Calculated properties

Task: estimate the Hartree-Fock result for ThTlLiSe₃ (#63).
Answer: 50th-percentile optical transition energy 10.85 eV

Task: estimate the DFT-LDA result for ordered Sn₀.₇₅Ge₀.₂₅Te (#13).
Answer: 50th-percentile optical transition energy 1.405 eV

Q: What does rev-vdW-DF2 give for AgS2TaO7 (Cmcm)?
A: The 50th-percentile optical transition energy is 6.956 eV.

Q: What does HSE give for MgCd2Zn2O5 (C2221)?
A: The 50th-percentile optical transition energy is 8.744 eV.

Task: estimate the HSE result for lead titanate (#161).
Answer: 50th-percentile optical transition energy 6.929 eV

Q: What does r²SCAN give for Sr₂HfPtO₆ (#225) (at p = 5 GPa)?
A: The 50th-percentile optical transition energy is 7.715 eV.

Q: What does HSE give for Cu2CdSiTe4 (Aem2)?
A: The 50th-percentile optical transition energy is 4.645 eV and the total-energy difference E − E(ordered I4̄2m) is 22.59 meV per atom.

Task: estimate the TASK result for Rb3CoH6 (Fm-3m).
Answer: 50th-percentile optical transition energy 9.282 eV

Task: estimate the GGA-PBEsol result for CsTaAs₂O₈ (#12).
Answer: 50th-percentile optical transition energy 8.332 eV

Task: estimate the GGA-PBEsol result for PbTiGeO₅ (#15) (at p = 8 GPa).
Answer: 50th-percentile optical transition energy 6.006 eV

Q: What does TPSS give for 2H delafossite silver aluminate (+1.2% isotropic strain within the (112̄0) plane)?
A: The 50th-percentile optical transition energy is 4.676 eV, the elastic strain energy is 3.841 meV per atom and the direction-averaged in-plane stress σ_ip (positive for tension) is 4.747 GPa.

Task: estimate the GGA-PBEsol result for AgCNO (#58).
Answer: 50th-percentile optical transition energy 7.350 eV

Q: What does mBJ give for gamma-germanium nitride?
A: The 50th-percentile optical transition energy is 9.422 eV.

Task: estimate the GGA-PBEsol result for CsSrBi (P4/nmm) (at 1 GPa).
Answer: 50th-percentile optical transition energy 3.059 eV

Q: What does r²SCAN give for Zn₈S₅Se₂Te (#156)?
A: The 50th-percentile optical transition energy is 6.190 eV.

Task: estimate the GGA-PBEsol result for Li₅AgO₄ (#12).
Answer: 50th-percentile optical transition energy 4.258 eV

Task: estimate the TASK result for AuTlI₄ (#12) (at p = 2 GPa).
Answer: 50th-percentile optical transition energy 2.134 eV

Q: What does GGA-PBEsol give for AlIn₂GaN₄ (#82)?
A: The 50th-percentile optical transition energy is 5.902 eV.

Q: What does GGA-PBEsol give for Ga7P2As3Sb2 (Cm)?
A: The 50th-percentile optical transition energy is 3.522 eV.

Q: What does rev-vdW-DF2 give for SbN₉ (#148)?
A: The 50th-percentile optical transition energy is 5.141 eV.

Q: What does AK13 give for ZnInAsSe (#160) (+4.5% isotropic strain within the (0001) plane)?
A: The 50th-percentile optical transition energy is 4.367 eV.

Task: estimate the v2-sregTM result for Cd3HgS4 (Amm2) (+1.5% biaxial strain in the (010) plane, other dimensions held).
Answer: 50th-percentile optical transition energy 4.954 eV

Q: What does GGA-PBEsol give for CaBi₂GeO₆ (#146)?
A: The 50th-percentile optical transition energy is 5.854 eV.

Q: What does GGA-PBEsol give for TiGeO₄ (#12) (C2/m ordering, 25% unlike pairs)?
A: The 50th-percentile optical transition energy is 6.722 eV.